Computed values

Q: What does r2SCAN+rVV10 give for the band of the wag of CH2 bonded to two C (mixed with the twist of CH2 bonded to C and N; rock of CH2 bonded to C and N; the lower in wavenumber of 2 such; one mode per cell) at the reacting site after the step O-H* + SiMe3(NC4H8) → O-SiMe2(NC4H8)* + CH4 on α-cristobalite SiO2(101) with 4.9 single silanols per nm² (1.6 nm² cell) (remark: such values missed their lab check in r2SCAN+rVV10; the product may have lower forms)?
A: The harmonic frequency is 1262 cm^-1.

Q: What does PW6B95-D3(BJ)//ωB97X-D3(BJ) give for the gas-phase protolysis TaI5 + (CH3)3CNH2 → Ta((CH3)3CNH)I4 + HI (remark: the same calculation in ωB97M-V missed its lab check on transition metals' reaction enthalpies)?
A: The reaction enthalpy ΔH$_r$ (298 K) is 7.4 kJ mol⁻¹.

Q: What does r2SCAN + T-matrix give for Ga on Al's site in alpha-Al2O3 [R-3c] (charge -2, Ga relaxed off the site) (remark: not checked against measurements; the defect's scattering is probably a little low; a charged defect's resonance can depend on the cell's size)?
A: The minimum resonant phonon-scattering frequency, sharp or broad, from the phase shifts δ(ω) is 3.3 THz.

Task: estimate the r²SCAN result for a Zn atom (bonded to 4 O; 2.98 Å from the defect) at an O vacancy (charge 0; the missing O was bonded to 1 Ga and 3 Zn; nearest metals Ga at 1.6 Å, Zn at 1.7 Å, Zn at 1.8 Å, Zn at 2.7 Å and Zn at 3.0 Å) in amorphous In-Ga-Zn oxide (In:Ga:Zn = 1:3:6) (remark: not checked against measurements; a learned potential made the glass; with the core hole its sign may differ).
Answer: Zn 1s binding energy shift without final-state effects, relative to the Zn average in the defect-free film -0.35 eV and defect-induced initial-state shift in the Zn 1s binding energy of the same atom -0.05 eV

Task: estimate the TASK result for N-on-O substitution close to the Al$_2$O$_3$/Al$_{0.25}$Ga$_{0.75}$N(0001) heterointerface (in a-Al$_2$O$_3$, 1.0 Å from interface 1 with the Ga face (0001) of Al$_{0.25}$Ga$_{0.75}$N, bonded to 2 Al and 1 Ga) (remark: one site in one model; not converged with the cell's size; the same calculation in HSE06 missed its lab check).
Answer: effective electron correlation energy, U_eff, of the defect in charge state 0 1.96 eV

Task: estimate the LAK on r2SCAN geometries result for an O atom (bonded to 3 In at 2.13 to 2.17 Å) in amorphous In-Zn oxide (In:Zn = 5:1) (defect-free, quenched sample 6) (remark: such values missed their lab check; a learned potential made the glass).
Answer: ¹⁷O quadrupolar coupling constant C_Q 2.88 MHz

Task: estimate the optB88-vdW//rev-vdW-DF2 result for the SiH$_4$* → SiH$_3$* + H* step on CsCl-type RuSi(110) with Ru/Si termination and a CO precoverage of 6.2 nm⁻² (0.97 nm² surface supercell) (remark: the same calculation in rev-vdW-DF2 missed its lab check on clean surfaces' barriers; it may split as it lands).
Answer: activation barrier relative to the adsorbed reactant 0.64 eV

Task: estimate the r2SCAN+rVV10 result for HBr on unpassivated, bare Au(111) (not dissociated, surface concentration 0.86E14 cm-2) (remark: the real surface's reconstruction is left out).
Answer: slab deformation energy 0.00 eV, adsorbate distortion energy 0.03 eV, interaction energy (E$_{int}$) of the distorted fragments, adsorbate and surface -0.36 eV, adsorption energy contribution from nonlocal vdW correlation -0.18 eV, change in zero-point energy upon adsorption 0.00 eV and highest harmonic wavenumber of the adsorbate 2010 cm^-1

Q: What does HISS give for a Ge dangling bond (backed by three O) with added Cl near the interface of nitrided GeO2 on Ge(001) (in the amorphous GeO$_2$, 5.1 Å away from interface 1) (remark: one site in one model; the site was built around H, so may be tight; a lower structure may be missing; not checked against measurements)?
A: The Cl binding energy at fixed charge state q = 0 (free-atom reference, positive = bound) is 3.83 eV, the E$_{bind}$ (isolated Cl atom reference, E$_F$ = E$_V$ + E$_g$/2 of Ge, > 0 if bound) is 3.83 eV and the BE relative to gas-phase atomic Cl (E$_C$ − E$_F$ = 0 in Ge, positive = favorable binding) is 3.61 eV.

Task: estimate the rev-vdW-DF2 result for N at a subsurface interstitial site of Al-terminated Al$_3$Ti(110) (5.7 N/nm² adlayer (4 per cell), weakest-bound atom placed in its most stable position at most 2.15 Å beneath the surface, all others adsorbed) (remark: this method missed its lab check on pure metals).
Answer: ΔE vs. N(ads) 0.15 eV

Task: estimate the r2SCAN + T-matrix result for Ce replacing Ga in β-Ga$_2$O$_3$ [C2/m, #12] (Ga_oct site, defect charge +1) (remark: not checked against measurements; the defect's scattering is probably a little low; a charged defect's resonance can depend on the cell's size).
Answer: minimum resonant phonon-scattering frequency, sharp or broad, from the phase shifts δ(ω) 1.7 THz

Q: What does binary-encounter-Bethe (BEB) theory on Hartree-Fock orbitals with an ωB97M-V threshold give for gaseous LaH(NEtMe)2 (name: bis(ethylmethylamido)hydridolanthanum) (remark: not checked against measurements)?
A: The total cross section for ionization by electron impact at 8 eV is 0.116 Å², the total cross section for ionization by electron impact at 10 eV is 1.04 Å², the total cross section for ionization by electron impact at 12 eV is 2.43 Å², the total cross section for ionization by electron impact at 15 eV is 5.01 Å², the total cross section for ionization by electron impact at 20 eV is 10.6 Å² and the total cross section for ionization by electron impact at 30 eV is 18.7 Å².

Q: What does HSE06 give for N on O's site next to N on O's site in HfO2 [Pca21] (charge -1, spin 1/2, on the O site with 3 Hf at a mean 2.10 Å and the O site with 4 Hf at a mean 2.18 Å, about C1 symmetry, nucleus: O with 4 Hf at 2.12 to 2.26 Å, 2.8 Å from the atom with the most spin) (remark: this charge is never the stable one; the electron may be partly the host's own)?
A: The principal component of A(¹⁷O) with the smallest absolute value is -4.60 MHz, the intermediate-magnitude principal value of the ¹⁷O hyperfine tensor is -4.66 MHz, the largest-magnitude principal value of the ¹⁷O hyperfine tensor is -16.9 MHz and the core-polarization contribution to the ¹⁷O isotropic hyperfine coupling constant is 3.13 MHz.

Q: What does HSE06 on r2SCAN geometries give for an O atom (bonded to 2 In and 1 Ga; 2.70 Å from the defect) at interstitial H (charge -1; as a hydroxyl; nearest metals Ga at 2.4 Å, In at 2.5 Å, In at 2.7 Å, In at 2.9 Å and In at 3.0 Å) in amorphous In-Ga oxide (In:Ga = 2:1) (remark: such values missed their lab check; a learned potential made the glass; the structure isn't a minimum in HSE06; it may ionize in a larger cell; metals trap two of the electrons, and in HSE06 such forms are almost never as stable as charge +1)?
A: The ¹⁷O quadrupolar coupling constant C_Q is 4.67 MHz.

Task: estimate the HSE06 ΔSCF on r2SCAN+rVV10 geometries result for an N atom (bonded to 2 C and In, and to Ga of the surface; one of 2 alike) of intact adsorbed In(NMe2)3 on non-crystalline InGaZnO$_4$ carrying 6.9 OH per nm² of surface (areal coverage of 0.86 per square nanometer) (remark: its lab check passed, but had no case like this; one small patch, and a learned potential made the glass; the surface is metastable, as it has a lower form).
Answer: N 1s BE (vs. E$_{vac}$ of the adsorbate-free surface, one-point calibration to experiment) 404.02 eV

Task: estimate the r2SCAN-D4//ωB97X-D3(BJ) result for the gas-phase ion-pair formation e⁻ + P(NHMe)3 → P(NHMe)2⁺ + NHMe⁻ + e⁻ (remark: not checked against measurements).
Answer: thermodynamic energy threshold E$_{thr}$ at 0 K 8.32 eV

Q: What does HISS give for a silicon vacancy close to the Si(001)/Si$_4$O$_5$N$_2$ interface (1.0 Å into Si from interface 1, site bonded to 1 O and 3 Si) (remark: one site in one model; a nearby site is lower; a lower state of another sort isn't counted; the same calculation in HSE06 missed its lab check)?
A: The effective electron correlation energy, U_eff, of the defect in charge state 0 is 0.87 eV.

Task: estimate the r²SCAN result for a C-on-Si antisite defect paired with Mg replacing Si in 4H-SiC [P6$_3$mc, #186] (4H, q = -2, Si site (4 × C at 1.88–1.89 Å)).
Answer: average Bader charge of 2 Si atoms 3.4 Å from the defect center 2.72 e, net atomic charge from Bader analysis for one C atom 3.5 Å from the center of the defect -2.76 e, average Bader charge of 2 Si atoms 4.0 Å from the defect center 2.70 e, average Bader charge of 2 Si atoms 4.1 Å from the defect center 2.74 e and net atomic charge from Bader analysis for one Si atom 4.5 Å from the center of the defect 2.72 e

Q: What does r2SCAN on r2SCAN+rVV10 geometries give for a C atom (bonded to 2 C and O) of intact adsorbed acetylacetone (enol) on buckled-dimer Si$_{0.5}$Ge$_{0.5}$(100)p(2×2) surface without adsorbates (areal coverage of 0.82 per square nanometer) (remark: one random arrangement of the alloy; less sure, as electrons probably drifted into a level that the hole pulls down)?
A: The final-state partial charge on C from Bader analysis, including the charge of the core hole is -0.64 e and the gain in QTAIM electron population of the adsorbate due to the core hole (exaggerates the charge transfer) is 0.34.

Task: estimate the LAK on r2SCAN geometries result for an O atom (bonded to 1 In and 3 Zn at 2.01 to 2.13 Å) in amorphous In-Ga-Zn oxide (In:Ga:Zn = 1:1:2) (defect-free, quenched sample 7) (remark: such values missed their lab check; a learned potential made the glass).
Answer: ¹⁷O quadrupolar coupling constant C_Q -1.78 MHz

Task: estimate the PBEsol ΔSCF on r2SCAN+rVV10 geometries result for a surface Ti atom (bonded to 6 O; 1.5 Å below the adsorbate-free surface's top heavy atom) beside the adsorbed product of the step O-H* + MoO2Cl2 → O-MoO2Cl* + HCl on (001)-oriented anatase TiO$_2$ after surface hydroxylation (4.7 × 10¹⁴ terminal OH groups/cm²) (areal coverage of 0.78 per square nanometer) (remark: its lab check passed, but had no case like this; the real surface's full reconstruction is left out; the product may have lower forms; less sure for a transition metal in a compound).
Answer: Ti 2p3/2 chemical shift referenced to the substrate's own Ti 2p3/2 line -0.01 eV

Q: What does RPA@PBEsol//r2SCAN+rVV10 give for the reaction H2O(g) → O(surface) + H2(g) on Ge(100)-(2×1), with one H on each dimer atom, after adsorbing 1.6 O per nm² (1.28 nm² cell) (remark: r2SCAN+rVV10 missed its lab check on metals; a rebuilt layer, which a real surface needn't reach)?
A: The average reaction energy from zero to this coverage is -0.13 eV.

Task: estimate the BEEF-vdW on rev-vdW-DF2 geometries result for an ordered monolayer of the amine C6H7N (R-NH2 → RNH2*, R = phenyl) on bare tetragonal SrTiO3(001), TiO2-ended (remark: not checked against measurements; a small difference, which magnifies errors; at one density or more, not every molecule is bonded to the surface).
Answer: reaction energy ΔE$_r$ per molecule inserted into the monolayer (from 3.30 to 4.95 molecules/nm², negative if downhill) -0.4 eV

Task: estimate the RPBE//rev-vdW-DF2 result for CH$_3$O on PF$_3$-precovered Mo(110) (3.6 PF$_3$/nm²) (1.12 nm² surface supercell) (remark: the same calculation in rev-vdW-DF2 missed its lab check on clean surfaces).
Answer: formation energy E$_f$ with respect to gaseous CH$_4$, H$_2$O and H$_2$ 0.19 eV and adsorption energy difference from the bare surface (positive if weaker) -0.12 eV

Task: estimate the r²SCAN result for the polar Pca2₁ phase of Hf$_{0.5}$Zr$_{0.5}$O$_2$ doped with N on 3.12% of anion sites and compensated by vacancies on 1.56% of O sites ((111) film, 0% biaxial strain, Hf$_{16}$Zr$_{16}$O$_{61}$N$_2$ SQS cell, single domain, axis 1 = long axis, axis 3 ∥ P (fluorite reference)) (remark: not checked against measurements).
Answer: elastic modulus C44 86 GPa, elastic modulus C55 83 GPa and elastic modulus C66 118 GPa

Q: What does PBEsol + Kubo-Greenwood give for random substitution of aluminum by iodine in Al [Fm$\bar{3}$m, #225] (N$_{defects}$/N$_{sites}$ = 2.9/100, static ions, directional average) (remark: many defects may have changed form on relaxing; a cell changed shape, which a film might not allow)?
A: The ρ$_{res}$ is 9.8 micro-ohm cm and the ρ$_{res}$/c (c = defect concentration) is 3.4 μΩ cm per % of sites.

Q: What does r2SCAN+rVV10 give for the etch step *Al + *NH + HF(g) + NH3(g) → *Al-F + *NH-H + NH3(g) (HF splitting its H-F bond over Al and NH, with NH3 as the proton's relay) on AlN(10$\bar{1}$0) surface with one NH$_2$ on every surface Al atom and one H on every surface N atom (0.93 nm² supercell) (remark: not checked against measurements; a barrierless path may exist; a higher saddle may lie on the way; other bonds change too; the saddle covers only a later part of the step; the saddle covers only part of the step)?
A: The ΔE‡_rev (from an intermediate) is 0.59 eV.

Q: What does ωB97M-V/SMD//B3LYP-D4 give for the fourth transition state in the aqueous cleavage of the Si-O bond of SiF3-OAl(OH)2(H2O) (a cluster model of a silicate of Al) by water (helped by H3PO4) (3 further explicit waters, etchant at 1 mol/L, associative path; at this point: Si-O breaks)?
A: The Wiberg index of the scissile Si–O bond to the leaving group is 0.17, the intrinsic atomic orbital (IAO) charge on the Si center is 1.97 e and the q$_{IAO}$(leaving O) is -0.86 e.

Q: What does HISS give for O replacing F in cubic CaF$_2$ (N↑ − N↓ equivalent to 1 μB at q = +2 and 0 μB at q = +1) (remark: this method missed its lab check)?
A: The transition level ε(+1/+2) measured from the VBM is 1.47 eV and the transition level ε(+1/+2) measured down from the CBM is 9.13 eV.

Q: What does r2SCAN+rVV10//rev-vdW-DF2 give for the loss of one H atom from adsorbed CH$_3$CH$_2$OH to the Ru(0001) surface, leaving CH$_2$CH$_2$OH* and H*, at a CH$_2$CHCHCH$_2$ precoverage of 2.0 per nm² (1.02 nm² surface supercell) (remark: the same calculation in rev-vdW-DF2 missed its lab check on clean surfaces' barriers; it binds differently on the clean surface)?
A: The transition-state destabilization relative to the clean surface, both energies referenced to the gas (positive = less stable) is 0.47 eV.

Q: What does harmonic transition-state theory on rev-vdW-DF2 give for cleavage of hydrogen from surface-bound COOH, with CO$_2$ and H both staying adsorbed, on Ni$_2$Al$_3$(10$\bar{1}$1) terminated by aluminum (remark: this method missed its lab check on barriers)?
A: The base-10 logarithm of the forward reaction rate constant in s⁻¹ at 200 °C is 4.4, the base-10 logarithm of the forward reaction rate constant in s⁻¹ at 300 °C is 5.8, the base-10 logarithm of the forward reaction rate constant in s⁻¹ at 400 °C is 6.8 and the log10 of the reverse rate constant in s⁻¹ at 300 °C, per site at unit coverages is -2.3.

Q: What does r²SCAN give for an O vacancy with added H near the interface of SiO$_2$ on the polar faces of 4H-SiC (3.1 Å into the a-SiO$_2$ from interface 1, (0001) Si face of 4H-SiC in contact with SiO$_2$) (remark: one site in one model; not checked against measurements)?
A: The H binding energy at fixed charge state q = +1 (free-atom reference, positive = bound) is 4.19 eV, the H binding energy at fixed charge state q = 0 (free-atom reference, positive = bound) is 1.87 eV, the E$_{bind}$ relative to an isolated H atom (Fermi energy at the 4H-SiC VBM, positive for exothermic binding) is 3.56 eV, the hydrogen binding energy referenced to the isolated atom (Fermi energy at the center of the 4H-SiC bandgap, positive if favorable) is 2.59 eV and the BE w.r.t. free H atom (positive = bound, E$_F$ at 4H-SiC CB edge) is 1.87 eV.